Computed values

rev-vdW-DF2 gives Zn in place of one Si atom 0.3 Å below the Ni/Si-terminated NiSi(111) surface (axes b < a < c) a vertical offset of Zn above the highest atoms of the clean substrate of -0.12 angstrom, an off-site relaxation distance of zinc of 0.20 angstrom, a shortest Zn–Ni distance of 2.40 angstrom, a shortest Zn–Si distance of 2.58 angstrom, an atoms-in-molecules (AIM) charge of zinc of 0.24 e and a maximum atomic displacement d_max in the host of 0.13 angstrom.

rev-vdW-DF2 predicts that Zn_Al in Al3Sc(111) (Al/Sc-terminated, site depth 2.5 Å) has a vertical offset of Zn above the highest atoms of the clean substrate of -2.51 angstrom, an off-site relaxation distance of zinc of 0.00 angstrom, a shortest Zn–Al distance of 2.83 angstrom, a shortest Zn–Sc distance of 2.84 angstrom, an atoms-in-molecules (AIM) charge of zinc of -0.74 e and a maximum atomic displacement d_max in the host of 0.02 angstrom.

rev-vdW-DF2 gives stepped Mo(321) with one Mo atom at a depth of 0.7 Å replaced by Zn a vertical offset of Zn above the highest atoms of the clean substrate of -0.50 angstrom, an off-site relaxation distance of zinc of 0.26 angstrom, a shortest Zn–Mo distance of 2.74 angstrom, an atoms-in-molecules (AIM) charge of zinc of -0.14 e and a maximum atomic displacement d_max in the host of 0.09 angstrom.

rev-vdW-DF2 gives substitutional Zn at the Mo site 1.7 Å below the Si-terminated (10-11) surface of hexagonal MoSi2 (Zn moves off-site on relaxation) a vertical offset of Zn above the highest atoms of the clean substrate of -0.17 angstrom, an off-site relaxation distance of zinc of 1.62 angstrom, a shortest Zn–Si distance of 2.50 angstrom, a shortest Zn–Mo distance of 2.79 angstrom, an atoms-in-molecules (AIM) charge of zinc of 0.24 e and a maximum atomic displacement d_max in the host of 0.50 angstrom.

rev-vdW-DF2 predicts that the Zn_Si defect 2.1 Å beneath the Sc-terminated (010) surface of ScSi (axes c < a < b) (remark: run without spin, though it may be magnetic) has a vertical offset of Zn above the highest atoms of the clean substrate of -2.04 angstrom, an off-site relaxation distance of zinc of 0.04 angstrom, a shortest Zn–Si distance of 2.48 angstrom, a shortest Zn–Sc distance of 2.78 angstrom, an atoms-in-molecules (AIM) charge of zinc of -1.14 e and a maximum atomic displacement d_max in the host of 0.03 angstrom.

rev-vdW-DF2 predicts that Zn_Co in CoSi(100) (Co/Si-terminated, site depth 0.1 Å) has a vertical offset of Zn above the highest atoms of the clean substrate of 0.30 angstrom, an off-site relaxation distance of zinc of 0.38 angstrom, a shortest Zn–Si distance of 2.41 angstrom, a shortest Zn–Co distance of 2.64 angstrom, an atoms-in-molecules (AIM) charge of zinc of 0.13 e and a maximum atomic displacement d_max in the host of 0.16 angstrom.